crystal & system & method & remark & tail-group tilt (from surface normal) [°] \\
\hline
bare Rh(111) & ordered monolayer of the carboxylic acid C5H10O2 (R-COOH → RCOO* + ½ H2, R = butyl), 5.36 molecules per nm², 1 per cell & rev-vdW-DF2 & this kind of calculation missed its lab check; such tilts were far too large & 28 \\